{"compound": "L10 NiFe", "method": "r²SCAN", "mass density [g/cm3]": 8.52, "ΔE vs. competing phases [meV atom⁻¹]": -8, "cohesive energy per atom [eV/atom]": 4.76, "Fermi-level density of states [per eV per atom]": 0.61, "observed": "NiFe (tetrataenite, P4/mmm): density = 8.275 g/cm³ (calculated from cell)"}
{"compound": "PtLi₂Sb", "space_group": "F4̄3m", "system": "(110) face", "method": "r²SCAN", "γ_surf [J/m2]": 0.73}